## LiTaTe$_{2}$ in P6$_{3}$/mmc
LDA results
direction-averaged hole mass m$_{h}$ (harmonic mean): 0.776 m_e

## Fr2KLuI6 in Fm-3m
LDA results
remark: doubtful
direction-averaged hole mass m$_{h}$ (harmonic mean): 1.007 m_e

## CdHgZn$_{2}$TeSe$_{3}$ in Cm
r²SCAN results
direction-averaged hole mass m$_{h}$ (harmonic mean): 0.186 m_e
maximum zone-centre vibrational frequency of the computational cell: 208.3 cm^-1
formation energy referenced to the Cm phases of CdHgZn$_{2}$Te$_{4}$ and CdHgZn$_{2}$Se$_{4}$: 1.702 meV atom⁻¹

## YAgSe$_{2}$ in P3m1
PBEsol results
direction-averaged hole mass m$_{h}$ (harmonic mean): 0.396 m_e
shear modulus (VRH average): 15.53 GPa
Hill-averaged Young's modulus: 43.05 GPa
stiffness matrix element C11: 96.60 GPa
stiffness matrix element C12: 48.44 GPa

## Cs2Ga2As2O in C2/m
mTASK results
remark: doubtful
direction-averaged hole mass m$_{h}$ (harmonic mean): 0.588 m_e

## CaZn3O4 in Amm2
PBEsol results
remark: doubtful
direction-averaged hole mass m$_{h}$ (harmonic mean): 0.748 m_e

## LiH$_{2}$I in P2$_{1}$/m
rVV10 results
remark: doubtful
direction-averaged hole mass m$_{h}$ (harmonic mean): 0.721 m_e

## In$_{2}$TaNbO$_{8}$ in P2
LDA results
direction-averaged hole mass m$_{h}$ (harmonic mean): 1.909 m_e

## CsYMgSe$_{3}$ in Cmcm
r²SCAN results
direction-averaged hole mass m$_{h}$ (harmonic mean): 0.810 m_e
maximum zone-centre vibrational frequency of the computational cell: 346.2 cm^-1

## MgCu2SiSe4 in I-42m
r2SCAN+SOC results
direction-averaged hole mass m$_{h}$ (harmonic mean): 0.419 m_e

## CaZn2PBr3 in Pm
WC results
remark: doubtful
direction-averaged hole mass m$_{h}$ (harmonic mean): 2.194 m_e

## Ba$_{3}$As$_{2}$P$_{4}$N$_{8}$O$_{6}$ in P$\bar{1}$
r²SCAN results
remark: doubtful
direction-averaged hole mass m$_{h}$ (harmonic mean): 1.550 m_e

## HfSnS$_{4}$ in I$\bar{4}$
TASK results
direction-averaged hole mass m$_{h}$ (harmonic mean): 1.386 m_e

## K3RbS2 in P-4m2, no. 115
PBEsol results
direction-averaged hole mass m$_{h}$ (harmonic mean): 2.723 m_e
shear modulus (VRH average): 9.17 GPa
Hill-averaged Young's modulus: 23.75 GPa
stiffness matrix element C11: 31.27 GPa
stiffness matrix element C12: 15.17 GPa

## Sb$_{6}$WO$_{12}$ in R$\bar{3}$
r2SCAN+D3(BJ) results
remark: doubtful
direction-averaged hole mass m$_{h}$ (harmonic mean): 1.231 m_e

## CaMgSe$_{2}$ in P4/mmm
PBEsol+D3 results
direction-averaged hole mass m$_{h}$ (harmonic mean): 0.318 m_e

## SrCdSn$_{2}$O$_{6}$ in R3
TASK results
remark: doubtful
direction-averaged hole mass m$_{h}$ (harmonic mean): 2.228 m_e

## Ba4Pd3PtTe4 in C2
HSE06 results
direction-averaged hole mass m$_{h}$ (harmonic mean): 0.270 m_e
formation energy referenced to the I41md phases of BaPdTe and BaPtTe: 0.686 meV atom⁻¹

## Cs2LiOCl in P4/mmm
MS0 results
remark: doubtful
direction-averaged hole mass m$_{h}$ (harmonic mean): 1.377 m_e

## Cd$_{3}$Al$_{3}$Bi$_{3}$SeS$_{2}$ in Cm
HSE06 results
remark: doubtful: the gap is so narrow that the bands may be inverted
direction-averaged hole mass m$_{h}$ (harmonic mean): 0.078 m_e

## Na2Ca2SbBi in P4mm
AK13 results
remark: doubtful
direction-averaged hole mass m$_{h}$ (harmonic mean): 1.814 m_e

## Ba$_{2}$CdF$_{6}$ in Immm
r2SCAN+rVV10 results
remark: doubtful
direction-averaged hole mass m$_{h}$ (harmonic mean): 4.784 m_e

## K$_{3}$TeO$_{4}$Cl in P$\bar{4}$3m
MVS results
remark: doubtful
direction-averaged hole mass m$_{h}$ (harmonic mean): 8.788 m_e

## Cu2TeI2Br4 in P-1
r2SCAN+D3(BJ) results
remark: doubtful
direction-averaged hole mass m$_{h}$ (harmonic mean): 1.136 m_e

## Th$_{4}$N$_{4}$I$_{3}$Br in I4mm
PBEsol results
direction-averaged hole mass m$_{h}$ (harmonic mean): 1.020 m_e
shear modulus (VRH average): 23.01 GPa
Hill-averaged Young's modulus: 54.17 GPa
stiffness matrix element C11: 152.6 GPa
stiffness matrix element C12: 21.06 GPa

## LiVO3 in Cm
r²SCAN results
direction-averaged hole mass m$_{h}$ (harmonic mean): 2.898 m_e
shear modulus (VRH average): 12.55 GPa
Hill-averaged Young's modulus: 34.47 GPa
ν$_{VRH}$: 0.373
v$_{L}$ (polycrystal): 5.178 km s⁻¹

## Al$_{5}$PAs$_{3}$Sb in R3m
r2SCAN+D3(BJ)-ATM results
direction-averaged hole mass m$_{h}$ (harmonic mean): 0.295 m_e

## Sr$_{3}$BN$_{3}$ in P4/mmm
r²SCAN results
remark: doubtful
direction-averaged hole mass m$_{h}$ (harmonic mean): 0.612 m_e

## In$_{4}$GaAl$_{3}$P$_{8}$ in P$\bar{4}$m2
BLYP results
direction-averaged hole mass m$_{h}$ (harmonic mean): 0.193 m_e

## SrCO$_{3}$ in R3m
PBEsol results
direction-averaged hole mass m$_{h}$ (harmonic mean): 1.780 m_e
shear modulus (VRH average): 31.76 GPa
Hill-averaged Young's modulus: 80.17 GPa
stiffness matrix element C11: 152.6 GPa
stiffness matrix element C12: 47.02 GPa
expt.: SrCO3 (strontianite (aragonite type), Pnma): shear modulus = 32 GPa (single crystal, 298 K, aggregate from single-crystal stiffnesses, Brillouin spectroscopy)

## B$_{2}$CSe in I$\bar{4}$2d
LMBJ results
direction-averaged hole mass m$_{h}$ (harmonic mean): 0.387 m_e

## Ag$_{4}$Au$_{2}$TaNbSe$_{4}$S$_{4}$ in Pmm2
PBEsol results
direction-averaged hole mass m$_{h}$ (harmonic mean): 0.571 m_e
shear modulus (VRH average): 15.14 GPa
Hill-averaged Young's modulus: 39.06 GPa
maximum zone-centre vibrational frequency of the computational cell: 381.6 cm^-1
formation energy referenced to the P$\bar{4}$m2 phases of Ag$_{4}$Au$_{2}$TaNbS$_{8}$ and Ag$_{4}$Au$_{2}$TaNbSe$_{8}$: -3.619 meV atom⁻¹
ν$_{VRH}$: 0.290